Simulation summary

Calculations on S substituting for Al at the Σ9 (221)[1-10] symmetric tilt grain boundary in CsCl-type NiAl (substituting on the most open Al site, one solute atom per 0.74 nm²) with r2SCAN (remark: not checked against measurements) yield an E_seg relative to a substitutional site in bulk NiAl (negative if bound) of -1.48 eV.